Computed values

With HSE06 hybrid DFT, we obtain for TiRh₅ (Cmmm) (+2% strain along [001], no Poisson relaxation) (remark: without LO-TO splitting) a highest zone-center phonon frequency of 261 cm-1.

Calculations on MgZn₃Se₂Te₂ (P3m1) with SevenNet-0 (machine-learned potential) yield a volume of 27.7 Å³/atom.